| compound | space group | functional | formation energy from the elements [eV/atom] |
|---|---|---|---|
| Ag1 Cd1 Ga1 S3 | No. 8 | r2SCAN+rVV10 | -0.6 |
| double perovskite Sr2AlTaO6 | Fm-3m | DFT-r2SCAN | -3.4 |